First-principles data

Within r2SCAN meta-GGA, NaSbF6 (sodium hexafluoroantimonate) (Fm-3m) is found to have a bulk elastic modulus of 26 GPa.